Simulation summary

1. hydroxylated monoclinic HfO$_{2}$ (001) facet with 7.6 μ-OH groups per nm², Hf atom (bonded to 4 N, and to 2 O of the surface) of intact adsorbed Hf(NMe2)4, coverage 0.95 per nm²: HSE06 ΔSCF on r2SCAN+rVV10 geometries (remark: its lab check passed, but had no case like this; its calibration, in a metal, may not carry over; at best metastable, as a reacted form is lower; less sure for a transition metal in a compound) core-level Hf 4f7/2 binding energy (from the vacuum level of the adsorbate-free surface, calibrated to one measured line) 20.85 eV